Calculated properties

When BaO6Sc2Ti in No. 155 is calculated with rigid-ion Morse (force field), the lowest ω_opt(Γ) (< 0 if imaginary) is -195.5 1/cm.

We ran LDA on MoRu2Al in Fm-3m and found that its lowest ω_opt(Γ) (< 0 if imaginary) is 152.7 1/cm.

When Hf2PbSi in No. 31 is calculated with PET-OMat-S (machine-learned potential), the lowest ω_opt(Γ) (< 0 if imaginary) is 47.25 1/cm.

We ran PBE on AlN2Sc in No. 156 (on the lattice of AlGaN2) and found that its lowest ω_opt(Γ) (< 0 if imaginary) is 179.1 1/cm, its mean clamped-ion dielectric constant is 5.825, its orientationally averaged refractive index in the long-wavelength limit is 2.413 and its ne − no is -0.035.

When AlIn2P2Sb in No. 44 (on the lattice of In2AlAs2Sb) is calculated with PBEsol, the lowest ω_opt(Γ) (< 0 if imaginary) is 52.75 1/cm.

We ran PBEsol on HfZrO4 in P-4m2 (+3% biaxial strain in the (100) plane) and found that its lowest ω_opt(Γ) (< 0 if imaginary) is -95.96 1/cm, its mean clamped-ion dielectric constant is 5.306 and its orientationally averaged refractive index in the long-wavelength limit is 2.304.

When Br3Cl3CsPtTl in No. 160 is calculated with r²SCAN, the lowest ω_opt(Γ) (< 0 if imaginary) is 20.65 1/cm.

We ran r²SCAN on Hg2Pt in No. 123 (+3% uniaxial strain along [110]) and found that its lowest ω_opt(Γ) (< 0 if imaginary) is 49.34 1/cm.

When VWSi4 in Amm2 is calculated with PET-OMat-S (machine-learned potential), the lowest ω_opt(Γ) (< 0 if imaginary) is 125.0 1/cm.

When Hg2SeTe in No. 156 is calculated with PBEsol, the lowest ω_opt(Γ) (< 0 if imaginary) is 17.87 1/cm.

When AlInPSb in No. 25 (-2% uniaxial strain along [001]) is calculated with PET-OMAD-S+D3(BJ) (machine-learned potential), the lowest ω_opt(Γ) (< 0 if imaginary) is 54.66 1/cm.

When H3MgTl in No. 221 (+3% biaxial strain in the (110) plane) is calculated with PBE, the lowest ω_opt(Γ) (< 0 if imaginary) is 20.65 1/cm and the mean clamped-ion dielectric constant is 6.784.

We ran MACE-MPA-0 (machine-learned potential) on CdMn5Te6 in No. 12 (remark: doubtful: it relaxed to a cell whose proportions differ from the given one's by over 8%) and found that its lowest ω_opt(Γ) (< 0 if imaginary) is 44.57 1/cm.

We ran PET-MAD-S 1.6+D3(BJ) (machine-learned potential) on BeLu2P2S in P-6m2 and found that its lowest ω_opt(Γ) (< 0 if imaginary) is 30.85 1/cm.

When TiSiO4 in Pmc21 is calculated with MACE-MPA-0 (machine-learned potential), the lowest ω_opt(Γ) (< 0 if imaginary) is -41.86 1/cm.

We ran PET-OMAD-S (machine-learned potential) on Ba2LaNbO6 in No. 12 and found that its lowest ω_opt(Γ) (< 0 if imaginary) is 63.47 1/cm.

We ran PBE on hexagonal diamond silicon in No. 194 (+2.4% uniaxial strain along [1-100]) and found that its lowest ω_opt(Γ) (< 0 if imaginary) is 100.6 1/cm.

We ran PBE+D3(BJ) on 1T-tin diselenide in No. 164 (at 2 GPa) and found that its lowest ω_opt(Γ) (< 0 if imaginary) is 135.1 1/cm.

We ran GFN1-xTB (tight binding) on Al4As3Sb in No. 160 and found that its lowest ω_opt(Γ) (< 0 if imaginary) is -28.72 1/cm.

When quartz-type germania is calculated with PBEsol, the lowest ω_opt(Γ) (< 0 if imaginary) is 118.4 1/cm.

When rhombohedral bismuth in No. 166 (+0.75% biaxial strain in the (0001) plane) is calculated with PET-MAD-S 1.6 (machine-learned potential), the lowest ω_opt(Γ) (< 0 if imaginary) is 81.92 1/cm.

When N2TiZr in No. 123 is calculated with PET-OMat-S (machine-learned potential), the lowest ω_opt(Γ) (< 0 if imaginary) is 216.4 1/cm.

When cubic lithium bismuthide is calculated with PBE, the lowest ω_opt(Γ) (< 0 if imaginary) is 161.3 1/cm.

We ran PBEsol on AlN2Y in No. 156 and found that its lowest ω_opt(Γ) (< 0 if imaginary) is 169.9 1/cm, its mean clamped-ion dielectric constant is 6.254, its orientationally averaged refractive index in the long-wavelength limit is 2.501 and its ne − no is -0.135.

We ran PBEsol on alpha-gallium nitride (-0.5% uniaxial strain along [0001]) and found that its lowest ω_opt(Γ) (< 0 if imaginary) is 136.2 1/cm, its mean clamped-ion dielectric constant is 5.838 and its orientationally averaged refractive index in the long-wavelength limit is 2.416. Measurements on unstrained GaN (P63mc) find an electronic permittivity of 5.35. Measurements on unstrained GaN (wurtzite, P63mc) find a refractive index of 2.33 (visible range).

When Fe2IrNi5 in No. 139 is calculated with SevenNet-0 (machine-learned potential), the lowest ω_opt(Γ) (< 0 if imaginary) is 65.77 1/cm.

When GeSn in No. 186 is calculated with GFN1-xTB (tight binding), the lowest ω_opt(Γ) (< 0 if imaginary) is 28.05 1/cm.

When Al3As2P in No. 44 is calculated with PET-MAD-S 1.6 (machine-learned potential), the lowest ω_opt(Γ) (< 0 if imaginary) is 100.8 1/cm.

We ran PBE on BaGeF6 in R-3m (+2.4% biaxial strain in the (0001) plane, other dimensions held) and found that its lowest ω_opt(Γ) (< 0 if imaginary) is 52.98 1/cm.

We ran PET-OMat-S (machine-learned potential) on AsNNa6 in No. 187 and found that its lowest ω_opt(Γ) (< 0 if imaginary) is -96.00 1/cm.

We ran PBEsol on bismuth oxyselenide in No. 139 (-1.5% uniaxial strain along [001]) and found that its lowest ω_opt(Γ) (< 0 if imaginary) is 56.64 1/cm.

We ran PET-OMat-S (machine-learned potential) on CuAl2-type RhZr2 (-1.5% biaxial strain in the (001) plane) and found that its lowest ω_opt(Γ) (< 0 if imaginary) is 74.31 1/cm.